First-principles data

[HSE06] Si vacancy near the SiO2/Si(001) interface (model 3), site with 4 bonded Si neighbours, 0.5 Å into Si from interface 1 (remark: one site in one model; one charge is only metastable; includes a wider rearrangement of the stack; this method missed its lab check): transition level above valence band of Si (0/-1) = 1.90 eV, transition level below conduction band of Si (0/-1) = -0.78 eV, transition level above valence band of amorphous SiO2 (0/-1) = 5.33 eV, transition level below conduction band of amorphous SiO2 (0/-1) = 2.14 eV
[HSE06] O vacancy near the interface in HfO2/SiO2/Si(110), a-SiO2 on the top Si(110) face, 1.2 Å into the SiO2 from interface 1, site coordination 2 Si (remark: one site in one model; one charge is only metastable; a charge may be bound only by the small cell; this method missed its lab check): transition level above valence band of Si (-1/-2) = 1.79 eV, transition level below conduction band of Si (-1/-2) = -0.67 eV, transition level above valence band of amorphous SiO2 (-1/-2) = 5.37 eV, transition level below conduction band of amorphous SiO2 (-1/-2) = 2.10 eV, transition level above valence band of amorphous HfO2 (-1/-2) = 4.64 eV, transition level below conduction band of amorphous HfO2 (-1/-2) = 0.91 eV